Calculations on monoclinic CoNiO$_2$ (P2/m) (ε$_{biax}$ = +2.4% in the (100) plane, all other strains zero) with PET-OMat-S (machine-learned potential) (remark: doubtful) yield a ΔE vs. the undeformed cell of 13.23 meV/atom and an average in-plane stress (σ$_{xx}$ + σ$_{yy}$)/2 (tensile > 0) of 8.607 GPa. With PET-MAD-S 1.6 (machine-learned potential), we obtain for millerite (nickel(II) sulfide) (R3m) (ε$_{biax}$ = -1% in the (0001) plane) a ΔE vs. the undeformed cell of 1.722 meV/atom and an average in-plane stress (σ$_{xx}$ + σ$_{yy}$)/2 (tensile > 0) of -2.137 GPa. With EAM (force field), we obtain for Co2AgCu (R3m) (+1% biaxial strain in the (0001) plane) a ΔE vs. the undeformed cell of 1.894 meV/atom and an average in-plane stress (σ$_{xx}$ + σ$_{yy}$)/2 (tensile > 0) of 2.270 GPa. Calculations on rhombohedral Ga$_3$AlO$_6$ (R3) (ε$_{biax}$ = -1% in the (0001) plane) with GFN1-xTB (tight binding) yield a ΔE vs. the undeformed cell of 1.952 meV/atom and an average in-plane stress (σ$_{xx}$ + σ$_{yy}$)/2 (tensile > 0) of -3.094 GPa. With PET-OMAD-S (machine-learned potential), we obtain for GeSi3O8 (P3) (-1.2% biaxial strain in the (0001) plane) a ΔE vs. the undeformed cell of 0.897 meV/atom and an average in-plane stress (σ$_{xx}$ + σ$_{yy}$)/2 (tensile > 0) of -0.755 GPa. Calculations on β-silicon nitride (+2% strain along [1$\bar{1}$00], no Poisson relaxation) with DFT (PBE) (remark: doubtful) yield a ΔE vs. the undeformed cell of 5.139 meV/atom. With DFT (PBEsol), we obtain for cubic LaAlO3 (Pm-3m) (-3% uniaxial strain along [110]) a ΔE vs. the undeformed cell of 11.70 meV/atom and a longitudinal stress in uniaxial tension (+) or compression (−) of -11.64 GPa. With DFT (PBEsol), we obtain for orthorhombic BaSrHfTiO$_6$ (Pmmm) (-3% [001] uniaxial strain) a ΔE vs. the undeformed cell of 10.34 meV/atom and a longitudinal stress in uniaxial tension (+) or compression (−) of -8.453 GPa. With PET-MAD-S 1.6 (machine-learned potential), we obtain for WMoAgAl5 (P4/mmm) (+3.6% biaxial strain in the (100) plane) a ΔE vs. the undeformed cell of 22.08 meV/atom and an average in-plane stress (σ$_{xx}$ + σ$_{yy}$)/2 (tensile > 0) of 5.904 GPa. Calculations on TlAlSe2 (I4/mcm) (+0.75% biaxial strain in the (100) plane) with DFT-LDA yield a ΔE vs. the undeformed cell of 0.649 meV/atom and an average in-plane stress (σ$_{xx}$ + σ$_{yy}$)/2 (tensile > 0) of 0.628 GPa. With PBE+D3(BJ), we obtain for tetragonal KCuH$_3$ (I4/mcm) (ε$_{biax}$ = +3% in the (001) plane) a ΔE vs. the undeformed cell of 3.007 meV/atom and an average in-plane stress (σ$_{xx}$ + σ$_{yy}$)/2 (tensile > 0) of 1.361 GPa. With DFT (PBEsol), we obtain for monoclinic GeSiO$_2$S$_2$ (C2) ([010], [100] shear strain component = +2.25%) a ΔE vs. the undeformed cell of 0.950 meV/atom and a shear stress component of 0.757 GPa. Calculations on beta′-NbRu (+1.2% [110] uniaxial strain) with DFT (PBE) (remark: doubtful) yield a ΔE vs. the undeformed cell of 0.940 meV/atom. Calculations on BaPbZr2O6 (Cm) (-2.25% biaxial strain in the (100) plane) with SevenNet-l3i5 (machine-learned potential) yield a ΔE vs. the undeformed cell of 12.67 meV/atom and an average in-plane stress (σ$_{xx}$ + σ$_{yy}$)/2 (tensile > 0) of -6.077 GPa. Calculations on orthorhombic Pb$_2$MgSSe$_2$ (Immm) (ε$_{biax}$ = +3% in the (010) plane, all other strains zero) with MACE-MPA-0 (machine-learned potential) yield a ΔE vs. the undeformed cell of 17.08 meV/atom and an average in-plane stress (σ$_{xx}$ + σ$_{yy}$)/2 (tensile > 0) of 3.162 GPa. Calculations on monoclinic Cu$_2$BiSbS$_4$ (P2$_1$/m) (+2.4% [010] uniaxial strain) with PET-OMat-S+D3(BJ) (machine-learned potential) yield a ΔE vs. the undeformed cell of 2.405 meV/atom and a longitudinal stress in uniaxial tension (+) or compression (−) of 1.534 GPa. Calculations on Zr$_2$InC MAX phase (ε$_{biax}$ = -3% in the (0001) plane) with MACE-MPA-0 (machine-learned potential) yield a ΔE vs. the undeformed cell of 29.37 meV/atom and an average in-plane stress (σ$_{xx}$ + σ$_{yy}$)/2 (tensile > 0) of -8.781 GPa. With PET-OMat-S (machine-learned potential), we obtain for Zn5STe4 (R3m) (+1.2% biaxial strain in the (0001) plane) a ΔE vs. the undeformed cell of 2.310 meV/atom and an average in-plane stress (σ$_{xx}$ + σ$_{yy}$)/2 (tensile > 0) of 1.101 GPa. Calculations on HfTi3O8 (Cmmm) (+1% uniaxial strain along [100]) with PET-OMAD-S (machine-learned potential) yield a ΔE vs. the undeformed cell of 1.263 meV/atom and a longitudinal stress in uniaxial tension (+) or compression (−) of 3.706 GPa. Calculations on AgScSe2 (I41/amd) (+1% uniaxial strain along [110]) with MACE-MPA-0 (machine-learned potential) yield a ΔE vs. the undeformed cell of 0.345 meV/atom and a longitudinal stress in uniaxial tension (+) or compression (−) of 0.490 GPa. With r2SCAN meta-GGA, we obtain for cubic ZnTiIr$_2$ (Fm$\bar{3}$m) (ε$_{biax}$ = -2.4% in the (111) plane) a ΔE vs. the undeformed cell of 26.15 meV/atom and an average in-plane stress (σ$_{xx}$ + σ$_{yy}$)/2 (tensile > 0) of -12.85 GPa. Calculations on AlF3 (Pm-3m) (+1% biaxial strain in the (001) plane) with DFT (PBEsol) yield a ΔE vs. the undeformed cell of 2.419 meV/atom and an average in-plane stress (σ$_{xx}$ + σ$_{yy}$)/2 (tensile > 0) of 3.236 GPa. Calculations on monoclinic IrPtGeSi (Pm) (ε$_{biax}$ = +2.4% in the (001) plane) with PET-OMAD-S (machine-learned potential) yield a ΔE vs. the undeformed cell of 15.23 meV/atom and an average in-plane stress (σ$_{xx}$ + σ$_{yy}$)/2 (tensile > 0) of 6.402 GPa. Calculations on tetragonal Ti$_3$NbN$_4$ (I4/mmm) (ε$_{biax}$ = +1% in the (110) plane, all other strains zero) with GFN1-xTB (tight binding) yield a ΔE vs. the undeformed cell of 3.035 meV/atom and an average in-plane stress (σ$_{xx}$ + σ$_{yy}$)/2 (tensile > 0) of 5.198 GPa. With PBE+D3(BJ), we obtain for monoclinic W$_4$Se$_5$Te$_3$ (Cm) (ε$_{biax}$ = +0.8% in the (100) plane) a ΔE vs. the undeformed cell of 1.713 meV/atom and an average in-plane stress (σ$_{xx}$ + σ$_{yy}$)/2 (tensile > 0) of 1.575 GPa. With PBE+D3(BJ), we obtain for HfSnS4 (C2/m) (-2.4% uniaxial strain along [001]) a ΔE vs. the undeformed cell of 4.146 meV/atom and a longitudinal stress in uniaxial tension (+) or compression (−) of -2.501 GPa. With GFN1-xTB (tight binding), we obtain for rhombohedral Sn$_3$Si$_5$ (R3m) (ε$_{biax}$ = +2% in the (0001) plane) a ΔE vs. the undeformed cell of 7.037 meV/atom and an average in-plane stress (σ$_{xx}$ + σ$_{yy}$)/2 (tensile > 0) of 2.122 GPa. With PET-OMat-S (machine-learned potential), we obtain for antiferrodistortive strontium titanate (+1% [001] uniaxial strain) a ΔE vs. the undeformed cell of 0.859 meV/atom and a longitudinal stress in uniaxial tension (+) or compression (−) of 2.280 GPa. With DFT-LDA, we obtain for wurtzite SiGe (-2.25% [1$\bar{1}$00] uniaxial strain) a ΔE vs. the undeformed cell of 5.477 meV/atom and a longitudinal stress in uniaxial tension (+) or compression (−) of -3.796 GPa. Calculations on In3PSb2 (I4/mmm) (+1.6% uniaxial strain along [001], other dimensions held) with PET-OMAD-S (machine-learned potential) yield a ΔE vs. the undeformed cell of 1.910 meV/atom and a longitudinal stress in uniaxial tension (+) or compression (−) of 1.438 GPa. Calculations on monoclinic GeCSe$_4$ (Cc) ([100], [010] shear strain component = +2.25%) with DFT (PBE) yield a ΔE vs. the undeformed cell of 0.603 meV/atom and a shear stress component of 0.311 GPa. Calculations on orthorhombic W$_3$Mn$_3$B$_4$ (Amm2) (+3% strain along [001], no Poisson relaxation) with MACE-MPA-0 (machine-learned potential) yield a ΔE vs. the undeformed cell of 10.81 meV/atom and a longitudinal stress in uniaxial tension (+) or compression (−) of 11.16 GPa.